Crystal & Symmetry & Case & Theory & Remark & Result \\
\hline
clean AlN(10-10) & - & O atom (bonded to C, and to Al of the surface; one of 2 alike) of intact adsorbed CO2, surface coverage 1.08 nm⁻² & PBEsol ΔSCF on r2SCAN+rVV10 geometries & not checked against measurements & ΔBE(O 1s) vs. O bonded to C in CO2(g) -4.26 eV \\
amorphous Al2O3/amorphous SiO2 heterostructure & - & O atom (bonded to 3 Al at 1.73 to 1.91 Å; 2.2 Å from the defect's centre; 5.2 Å into the amorphous Al2O3 from the interface) at an O vacancy (charge 0; 4.4 Å into the amorphous Al2O3 from the interface) in a stack & HSE06 ΔSCF & atoms' shifts narrowly missed their lab check; one small model of the interface; includes a wider rearrangement of the stack; atoms move off their sites & O 1s chemical shift from the average binding energy in the bulk-like region of the amorphous Al2O3 in the absence of the defect -0.76 eV \\
a-InGaZnO4 cooled at a rate of 270 × 10¹² K/s & - & O atom (of those within 4 Å) whose 1s level changes most at an O vacancy holding one H (charge +1) & LAK ΔSCF on r2SCAN geometries & not checked against measurements; a learned potential made the glass; without the cell's charged background, about 0.2 eV higher per unit of positive charge; some sites include a lasting rearrangement of the glass & site-averaged O 1s CLS (24 sites, site BE minus mean O BE in the defect-free film) 0.13 eV; O 1s core-level shift (CLS) from the mean O 1s BE of the defect-free film, minimum across 24 sites -0.74 eV; O 1s core-level binding energy shift relative to the O average in the defect-free film (maximum over 24 sites) 0.74 eV; ΔBE(O 1s) vs. the defect-free film's O mean, avg. of the 3 sites bonded to 1 Ga + 2 Zn -0.29 eV; ΔBE(O 1s) vs. the defect-free film's O mean, avg. of the 3 sites bonded to 2 In + 1 Ga 0.36 eV; average O 1s binding energy shift of the 3 O atoms coordinated by 2 In, 1 Ga and 1 Zn, with respect to the O average in the defect-free film 0.27 eV \\
SiO2 on Si(001) (model 3) & - & O atom (bonded to 1 H at 1.05 Å and 2 Si at 1.72 Å; bonded to the added H; 4.2 Å into the amorphous SiO2 from the interface) at interstitial H (charge +1; 4.8 Å into the amorphous SiO2 from the interface) in a stack & PBEsol ΔSCF on HSE06 geometries & atoms' shifts narrowly missed their lab check; one small model of the interface & O 1s chemical shift from the average binding energy in the bulk-like region of the amorphous SiO2 in the absence of the defect 2.71 eV; O 1s core-level shift in the initial-state approximation, relative to the average for atoms inside the amorphous SiO2 in the absence of the defect 2.83 eV; O 1s final-state shift, referenced to the mean peak position in the interior of the pristine amorphous SiO2 -0.12 eV \\
clean RuAl(110) & - & O atom (bonded to C and Al, and to Al of the surface) of intact adsorbed AlMe2(OiPr), surface coverage 1.00 nm⁻² & r2SCAN ΔSCF on r2SCAN+rVV10 geometries & not checked against measurements; at best metastable, as a reacted form is lower & core-level O 1s binding-energy shift (relative to O bonded to C and Al in gaseous AlMe2(OiPr), after adding the adsorbate-free surface's work function) -0.52 eV; initial-state part of the O 1s shift (relative to O bonded to C and Al in gaseous AlMe2(OiPr), after adding the adsorbate-free surface's work function) 1.91 eV; final-state (screening) part of the O 1s shift (relative to O bonded to C and Al in gaseous AlMe2(OiPr), after adding the adsorbate-free surface's work function) -2.43 eV \\
non-crystalline In–Ga–Zn oxide with [In]:[Ga]:[Zn] = 3:1:1 & - & O atom (of a hydroxyl; neighbours Ga at 1.85 Å (which has 4 O), In at 2.10 Å (5 O); H at 0.997 Å; 1.0 Å from the defect) at interstitial H (charge -1; as a hydroxyl; nearest metals Ga at 2.5 Å, In at 2.7 Å, In at 3.0 Å, In at 3.0 Å and In at 3.3 Å) & HSE06 ΔSCF on r2SCAN geometries & a learned potential made the glass; it may ionize in a larger cell; metals trap two of the electrons, and in HSE06 such forms are almost never as stable as charge +1; includes a lasting rearrangement of the glass; without the cell's charged background, about 0.2 eV higher per unit of positive charge & XPS chemical shift ΔEb of the O 1s level relative to its mean in the defect-free film 1.71 eV \\
HfO4Zr & No. 7 & C substitutional on O complexed with an Al substitutional on Hf, polar orthorhombic phase, Hf and Zr in alternate (001) planes, charge +3, on the O site with 2 Hf at 2.04 to 2.13 Å and 1 Zr at 2.17 Å, atom: O with 1 C at 1.29 Å, 1 Hf at 2.16 Å and 1 Zr at 2.51 Å, 1.3 Å from the defect & r2SCAN ΔSCF & such values missed their lab check & O 1s XPS chemical shift vs. the equivalent site in the defect-free crystal 3.22 eV; O 1s core-level shift with respect to the site-averaged pristine bulk value 3.00 eV; O 1s BE shift due to initial-state effects, relative to the same lattice site in the pristine bulk 2.76 eV; screening contribution to the O 1s binding-energy shift with respect to the corresponding site in the pristine crystal 0.46 eV \\
amorphous HfO2 layer between (110)-oriented tungsten electrodes with an additional 6.2 oxygen atoms per square nanometre & - & O atom (bonded to 2 W at 2.15 to 2.16 Å and 2 Hf at 2.21 to 2.35 Å; 1.6 Å into the amorphous HfO2 from the electrode's outer plane) in a stack & r2SCAN ΔSCF & atoms' shifts narrowly missed their lab check; one small model of the interface; the stack has a lower, rebuilt form; the shift's zero is unsure by a few tenths of an eV & ΔBE(O 1s) vs. the mean in amorphous HfO2 at 3–5.5 Å from the metal -0.47 eV \\
amorphous In-Ga-Zn oxide (In:Ga:Zn = 1:1:2) & - & O atom (of those within 4 Å) whose 1s level changes most at an O vacancy (charge 0) & HSE06 ΔSCF on r2SCAN geometries & not checked against measurements; a learned potential made the glass; some sites may ionize in a larger cell; some sites aren't minima in HSE06; some sites include a lasting rearrangement of the glass & site-averaged O 1s CLS (21 sites, site BE minus mean O BE in the defect-free film) -0.19 eV; O 1s core-level shift (CLS) from the mean O 1s BE of the defect-free film, minimum across 21 sites -1.23 eV; O 1s core-level binding energy shift relative to the O average in the defect-free film (maximum over 21 sites) 0.77 eV; 1σ spread of the O 1s core-level binding-energy shift over 21 sites 0.48 eV; average O 1s binding energy shift of the 4 O atoms coordinated by 1 In, 1 Ga and 2 Zn, with respect to the O average in the defect-free film -0.11 eV; ΔBE(O 1s) vs. the defect-free film's O mean, avg. of the 3 sites bonded to 1 In + 3 Zn -0.18 eV \\
low quartz (O2Si) & - & native O interstitial complexed with a S substitutional on O, charge 0, atom: O with 1 Si at 1.63 Å and 1 S at 1.69 Å, 1.7 Å from the defect & HSE06 ΔSCF on r2SCAN geometries & such values missed their lab check & binding-energy shift of the O 1s photoemission peak from its position in the defect-free material -0.06 eV \\
clean NiAl(110) & - & O atom (bonded to 2 Al and Ni of the surface) of reacted N2O (split into N2 (on Ni) and O (on Al and Ni)), surface coverage 1.08 nm⁻² & RPBE ΔSCF on r2SCAN+rVV10 geometries & not checked against measurements; other products may be lower & O 1s CLS vs. N-bonded O in gas-phase N2O (WF of the adsorbate-free surface added) -7.22 eV \\
Cu2O & No. 224 & missing O atom complexed with a N substitutional on O, charge -1, atom: O with 4 Cu at 1.84 to 1.95 Å, 3.4 Å from the defect & PBEsol ΔSCF on r2SCAN geometries & such values missed their lab check; less sure, as charge may have moved towards the hole & binding-energy shift of the O 1s photoemission peak from its position in the defect-free material -0.78 eV \\
monoclinic HfO2(010) slab contacted on both sides by TiN(001), with a surplus of 3.7 O atoms nm⁻² & - & O atom (bonded to 1 Ti at 1.94 Å and 2 Hf at 2.02 to 2.29 Å; 5.2 Å from the defect's centre; 2.0 Å into the monoclinic HfO2(010) from the electrode's outer plane) at an O vacancy (4.3 Å into the monoclinic HfO2(010) from the electrode's outer plane) in a stack & LAK ΔSCF on r2SCAN geometries & atoms' shifts narrowly missed their lab check; one small model of the interface; includes a wider rearrangement of the stack & O 1s BE shift vs. the same atom without the defect 0.40 eV \\
Al2O3 film on the As-terminated In0.5Ga0.5As(001) substrate & - & O atom (bonded to 3 Al at 1.76 to 1.88 Å; 4.9 Å into the amorphous Al2O3 from the interface) in a stack & r2SCAN ΔSCF on HSE06 geometries & atoms' shifts narrowly missed their lab check; one small model of the interface; the alloy is an ordered stand-in & O 1s XPS peak shift towards higher binding energy from the average position inside the amorphous Al2O3 -0.61 eV \\
m-ZrO2(001) on a-SiO2 & - & O atom (bonded to 3 Zr at 2.05 to 2.10 Å; 5.9 Å into the monoclinic ZrO2 from the interface) in a stack & PBEsol ΔSCF on HSE06 geometries & atoms' shifts narrowly missed their lab check; one small model of the interface & O 1s core-level shift relative to the mean binding energy inside the monoclinic ZrO2 -0.07 eV; initial-state part of the O 1s shift (relative to the mean line inside the monoclinic ZrO2) -0.08 eV; final-state (screening) part of the O 1s shift (relative to the mean line inside the monoclinic ZrO2) 0.01 eV \\
amorphous oxide of In and Ga in the atomic ratio 1:1 & - & O atom (neighbours In at 2.18 Å (which has 6 O), In at 2.21 Å (6 O), In at 2.28 Å (7 O), In at 2.30 Å (6 O)), quenched sample no. 4, free of defects & r2SCAN ΔSCF & not checked against measurements; a learned potential made the glass & XPS chemical shift ΔEb of the O 1s level relative to its mean in the defect-free film -0.16 eV \\
bare Mo(110) & - & O atom (in C10H14CuO4; bonded to C, and to Mo of the surface) of the adsorbed product of the step Cu(acac)2 → Cu(acac)* + acac*, coverage 0.89 per nm² & r2SCAN ΔSCF on r2SCAN+rVV10 geometries & not checked against measurements; the product may have lower forms & O 1s binding energy shift relative to O bonded to 2 H in gas-phase H2O, with the work function of the adsorbate-free surface added -4.46 eV; initial-state O 1s CLS vs O bonded to 2 H in H2O(g), after adding Φ of the adsorbate-free surface 0.94 eV; screening contribution ΔE_scr to the O 1s XPS shift from O with 2 H nearest neighbours in H2O vapour, after adding the surface's pre-adsorption work function -5.40 eV \\
non-crystalline In–Ga–Zn oxide with [In]:[Ga]:[Zn] = 1:2:1 & - & O atom (of a hydroxyl; neighbours Ga at 1.89 Å (which has 4 O), In at 2.31 Å (6 O); H at 1.003 Å; 1.0 Å from the defect) at interstitial H (charge -1; as a hydroxyl; nearest metals Ga at 2.3 Å, In at 2.5 Å, Ga at 2.6 Å, In at 2.8 Å and Ga at 2.9 Å) & r2SCAN ΔSCF & a learned potential made the glass; it may ionize in a larger cell; metals trap two of the electrons, and in HSE06 such forms are almost never as stable as charge +1; includes a lasting rearrangement of the glass; without the cell's charged background, about 0.2 eV higher per unit of positive charge & XPS chemical shift ΔEb of the O 1s level relative to its mean in the defect-free film 1.09 eV \\
clean (001)-oriented C54 TiSi2 surface & - & O atom (bonded to H and C, and to Ti of the surface) of intact adsorbed EtCOOH, surface coverage 0.64 nm⁻² & r2SCAN ΔSCF on r2SCAN+rVV10 geometries & not checked against measurements; the thin slab distorts; the surface is metastable, as it has a lower form; a bond of the surface opens & core-level O 1s binding-energy shift (relative to O bonded to H and C in gaseous EtCOOH, after adding the adsorbate-free surface's work function) -2.39 eV; initial-state part of the O 1s shift (relative to O bonded to H and C in gaseous EtCOOH, after adding the adsorbate-free surface's work function) 0.60 eV; final-state (screening) part of the O 1s shift (relative to O bonded to H and C in gaseous EtCOOH, after adding the adsorbate-free surface's work function) -2.99 eV \\
amorphous La2O3/amorphous SiO2 heterostructure & - & O atom (bonded to 2 Si at 1.63 Å with an angle of 155°; 1.0 Å into the amorphous SiO2 from the interface) in a stack & r2SCAN ΔSCF on HSE06 geometries & atoms' shifts narrowly missed their lab check; one small model of the interface; includes this model's interface dipole & O 1s XPS peak shift towards higher binding energy from the average position inside the amorphous La2O3 3.54 eV \\
non-crystalline In–Ga–Zn oxide with [In]:[Ga]:[Zn] = 2:2:1 & - & O atom (neighbours Ga at 1.85 Å (which has 4 O), Ga at 1.85 Å (4 O), In at 2.15 Å (5 O)), quenched sample no. 4, free of defects & r2SCAN ΔSCF & not checked against measurements; a learned potential made the glass & XPS chemical shift ΔEb of the O 1s level relative to its mean in the defect-free film 0.36 eV \\
amorphous oxide of In and Zn in the atomic ratio 5:1 & - & O atom (neighbours In at 2.12 Å (which has 5 O), In at 2.23 Å (6 O), In at 2.40 Å (6 O), In at 2.43 Å (6 O); 1.73 Å from the defect) at an O vacancy holding one H (charge +1; as H on metal; the missing O was bonded to 4 In; nearest metals In at 2.2 Å, In at 2.3 Å, In at 2.5 Å, In at 2.7 Å and Zn at 2.9 Å) & LAK ΔSCF on r2SCAN geometries & not checked against measurements; a learned potential made the glass; without the cell's charged background, about 0.2 eV higher per unit of positive charge & XPS chemical shift ΔEb of the O 1s level relative to its mean in the defect-free film 0.12 eV \\
Ru(0001), with a full layer of H in fcc hollows & - & O atom (in C2H2F3O2; bonded to H and C) of reacted CF3COOH (turned into C2H2F3O2 (with H from the slab, on Ru)), coverage 0.99 per nm² & PBEsol ΔSCF on r2SCAN+rVV10 geometries & not checked against measurements; other products may be lower & O 1s core-electron binding energy shift (ΔCEBE) from the O with bonded neighbours H and C in CF3COOH vapour, once the pre-adsorption work function is added to the surface value -3.24 eV \\
bare Ir(111) & - & O atom (bonded to C and Al, and to Ir of the surface) of intact adsorbed AlMe2(OiPr), coverage 0.98 per nm² & RPBE ΔSCF on r2SCAN+rVV10 geometries & not checked against measurements; partly dissociated, with a bond stretched by over 18% & core-level O 1s binding-energy shift (relative to O bonded to C and Al in gaseous AlMe2(OiPr), after adding the adsorbate-free surface's work function) -0.30 eV \\
β-Ga2O3 & No. 12 & N substitutional on O complexed with a N substitutional on O, charge 0, on the O site with 3 Ga at 1.84 to 1.94 Å, atom: O with 4 Ga at 1.87 to 2.10 Å, 2.7 Å from the defect & HSE06 ΔSCF on r2SCAN geometries & such values missed their lab check & O 1s XPS chemical shift vs. the equivalent site in the defect-free crystal -0.15 eV; O 1s core-level shift with respect to the site-averaged pristine bulk value -0.05 eV \\
amorphous oxide of In and Zn in the atomic ratio 2:1 & - & O atom (of a hydroxyl; neighbours Zn at 2.05 Å (which has 4 O), In at 2.21 Å (6 O), Zn at 2.30 Å (5 O); H at 0.996 Å; 1.0 Å from the defect) at interstitial H (charge +1; as a hydroxyl; nearest metals Zn at 2.4 Å, In at 2.7 Å, In at 2.7 Å, Zn at 2.8 Å and In at 2.9 Å) & LAK ΔSCF on r2SCAN geometries & a learned potential made the glass; includes a lasting rearrangement of the glass; without the cell's charged background, about 0.2 eV higher per unit of positive charge & XPS chemical shift ΔEb of the O 1s level relative to its mean in the defect-free film 1.45 eV \\
orthorhombic Hf0.5Zr0.5O2 sandwiched between two TiN(111) electrodes with 5.6 extra O/nm² & - & O atom (bonded to 3 Ti at 2.17 to 2.27 Å and 2 Zr at 2.18 to 2.43 Å; 3.3 Å from the defect's centre; 1.4 Å outside the electrode's outer plane that the polarization points away from) at Cl on O's site (1.6 Å into the orthorhombic Hf0.5Zr0.5O2 from the electrode's outer plane that the polarization points away from) in a stack & LAK ΔSCF on r2SCAN geometries & atoms' shifts narrowly missed their lab check; one small model of the interface; the oxide has a head-to-head domain wall; the shift's zero is unsure by a few tenths of an eV & core-level O 1s binding-energy shift (relative to the mean line 3 to 5.5 Å from the metal in the orthorhombic Hf0.5Zr0.5O2 without the defect) -0.16 eV \\
SiO2 on Si0.75Ge0.25(001) strained to Si & - & O atom (bonded to 2 Si at 1.63 to 1.64 Å with an angle of 134°; 4.0 Å from the defect's centre; 2.5 Å into the amorphous SiO2 from the interface) at an O vacancy (charge 0; 5.6 Å into the amorphous SiO2 from the interface) in a stack & PBEsol ΔSCF on HSE06 geometries & atoms' shifts narrowly missed their lab check; one small model of the interface; the alloy is an ordered stand-in & O 1s BE shift vs. the same atom without the defect 0.03 eV; O 1s core-level shift in the initial-state approximation, with respect to the same atom in the absence of the defect 0.08 eV; final-state contribution to the O 1s core-level shift relative to the same atom without the defect -0.05 eV \\
Si(100)-(2×1), with one OH and one H on each dimer, and every OH on the same side of the row & - & O atom (in Cl2MoO2; bonded to Mo) of reacted MoO2Cl2 (inserted into a surface Si-Si bond), coverage 0.85 per nm² & PBEsol ΔSCF on r2SCAN+rVV10 geometries & not checked against measurements; other products may be lower; less sure, as electrons probably drifted into a level that the hole pulls down & ΔBE(O 1s) vs. O bonded to Mo in MoO2Cl2(g) -3.04 eV \\
bare monoclinic-phase ZrO2 (-111) substrate & - & O atom (in OH; bonded to H, and to Zr of the surface; accepting an H bond from O) of reacted H2O (split into OH (on Zr) and H (on O)), surface coverage 0.75 nm⁻² & PBEsol ΔSCF on r2SCAN+rVV10 geometries & not checked against measurements; other products may be lower & O 1s binding energy shift relative to O bonded to 2 H in gas-phase H2O -3.94 eV \\
amorphous oxide of Ga and Zn in the atomic ratio 1:1 & - & O atom (neighbours Ga at 1.84 Å (which has 4 O), Ga at 1.86 Å (4 O), Zn at 2.02 Å (4 O)), quenched sample no. 2, free of defects & r2SCAN ΔSCF & not checked against measurements; a learned potential made the glass & XPS chemical shift ΔEb of the O 1s level relative to its mean in the defect-free film 0.22 eV \\
amorphous HfO2/amorphous In2O3 heterostructure & - & O atom (bonded to 3 Hf at 1.95 to 2.63 Å; 1.7 Å into the amorphous HfO2 from the interface) in a stack & r2SCAN ΔSCF on HSE06 geometries & atoms' shifts narrowly missed their lab check; one small model of the interface; includes this model's interface dipole & O 1s XPS peak shift towards higher binding energy from the average position inside the amorphous In2O3 -0.43 eV \\